Calculated properties

r2SCAN run on hexagonal SnCo3Ge2 in P6/mmm, no. 191 finished: a = 5.121 Å, cell length c = 3.778 Å